Simulation summary

r²SCAN+rVV10 gives Mo(NMe2)4 adsorbed on Ru(0001), with a full layer of H in fcc hollows (molecular adsorption, coverage 0.99 nm⁻²) (remark: at best metastable, as a reacted form is lower in r2SCAN+rVV10) an adsorbate net charge from Bader analysis of 0.47 e, an adsorbate-induced work function change of -2.49 eV and an absolute Hirshfeld spin moment of the adsorbate of 0.60 μ_B. r²SCAN+rVV10 gives polar orthorhombic ZrO<sub>2</sub> (space group 29) with cation-site Sr at 3.12% and compensating O vacancies on 1.56% of the O sublattice ((001) film, ε<sub>xx</sub> = ε<sub>yy</sub> = +3%, single SQS cell (Zr<sub>31</sub>SrO<sub>63</sub>)) (remark: not checked against measurements) an a-axis lattice constant of 5.440 Å, a lattice constant b of 5.218 Å and a c of 5.024 Å. r²SCAN+rVV10 gives antiparallel bilayer HfS<sub>2</sub> halfway between the AbC AcB and AbC BaC stackings (out-of-plane pressure of 2 GPa, stacking labeled bottom to top, anions in uppercase) (remark: not checked against measurements) an enthalpy relative to the AbC AcB stacking configuration of 22.85 meV per unit cell and an interlayer separation measured between the facing planes of atoms of 2.938 Å. PBE0-D3(BJ)/SMD//B3LYP-D4 gives the oxidation of the Ga–Sb bond in the GaSb cluster model GaCl<sub>2</sub>(H<sub>2</sub>O)-SbH<sub>2</sub> by H<sub>2</sub>O<sub>2</sub> in aqueous solution (extra explicit H2O: 3, etchant: 1 mol/L, reaction type: multistep oxidation) (remark: this method missed its lab check; includes the metal's uptake of water; the metal may hold too few waters) a Gibbs free energy of the reactant complex relative to the separated reactants at 25 °C of 1.3 kJ/mol, a Gibbs energy of the first transition state relative to the separated reactants (Sb-O forms, O-O breaks and 4 H transfers, 25 °C) of 81.6 kJ/mol, a Gibbs energy of the intermediate relative to the separated reactants (with the bond whole and no new group other than water on the metal after the oxidant has split, 25 °C) of -262.0 kJ/mol, a Gibbs energy of the second transition state relative to the separated reactants (Ga-O forms and Ga-Sb breaks, 25 °C) of -247.6 kJ/mol and a G(product complex) − G(separated reactants) at 25 °C of -331.0 kJ/mol. RPBE//rev-vdW-DF2 predicts that the reaction CH2CHO* → CHCHO* + H* on W(110) (remark: not checked against measurements) has an energy of reaction with all species adsorbed separately of -0.51 eV. r2SCAN meta-GGA predicts that an In atom (bonded to 6 O; 2.61 Å from the defect) at interstitial H (charge -1; as a hydroxyl; nearest metals In at 2.6 Å, In at 2.7 Å, In at 2.7 Å, Zn at 2.8 Å and Ga at 2.9 Å) in amorphous InGaZnO_x (In/Ga/Zn molar ratio 5/1/6) (remark: such values missed their lab check, which had only other elements; a learned potential made the glass; metals trap two of the electrons, and in HSE06 such forms are almost never as stable as charge +1; includes a lasting rearrangement of the glass) has a C_Q (e²qQ/h) of ¹¹⁵In of 138 MHz and an electric field gradient asymmetry parameter of 0.08. RPBE//rev-vdW-DF2 predicts that the reaction 6 Al(CH3CH(CH2)CH3)3(g) + 1/2 [ScBr3]2(g) → Al3Sc(s) + 3 Al(CH3CH(CH2)CH3)2Br(g) + 12 CH3C(CH2)CH3(g) + 6 H2(g) (remark: this method missed its lab check, putting depositions too far uphill) has an electronic energy change of the reaction, ΔE of 5.37 eV, a Gibbs free energy change at 200 °C for gaseous reactants and products each at 1 bar of -6.57 eV, a Gibbs free energy change at 300 °C for gaseous reactants and products each at 1 bar of -8.69 eV and a Gibbs free energy change at 400 °C for gaseous reactants and products each at 1 bar of -10.83 eV. transition-state theory on HSE06-D3(BJ)//r²SCAN+rVV10 gives tetrakis(dimethylamido)hafnium adsorbed on a full inhibitor layer of benzenethiol (bound by PhSH + OH* → C6H5S* + H2O; 4.2 per nm²), less one molecule per cell, on amorphous HfO<sub>2</sub> surface bearing 6.7 OH groups per nm² (cell footprint 1.19 nm², gas pressure set to 10 Pa) (remark: not checked against measurements; one patch of a glass that a learned potential made; with estimated vibrations) a common logarithm of the fraction of sites occupied by the intact molecule at equilibrium at 250 °C, disregarding reactions of -6.8.